{"compound": "Sc2W2C3", "space_group": "C2/m", "method": "r2SCAN", "mean imaginary part of the interband dielectric function from 800 to 2500 nm": 33}
{"compound": "ordered Ag3In0.2Al0.8", "space_group": "P4/mmm", "method": "r2SCAN", "mean imaginary part of the interband dielectric function from 800 to 2500 nm": 15}
{"compound": "Cu2Au4AlSn intermetallic", "space_group": "R-3m", "method": "r2SCAN", "mean imaginary part of the interband dielectric function from 800 to 2500 nm": 35}
{"compound": "SrPd2Al9 intermetallic", "space_group": "P6/mmm", "method": "r2SCAN", "mean imaginary part of the interband dielectric function from 800 to 2500 nm": 34}